Calculated properties

At the DFT-HSE06 level, Zr4TiHfN6 (space group P3m1) shows a calculated band gap Eg of 0.00 eV.

According to GFN1-xTB (tight binding), WMoS4 (space group P-6m2) (+1.5% biaxial strain in the (0001) plane) (remark: doubtful: it relaxed to a cell whose proportions differ from the given one's by over 8%) has a volume of 17.7 A^3/atom.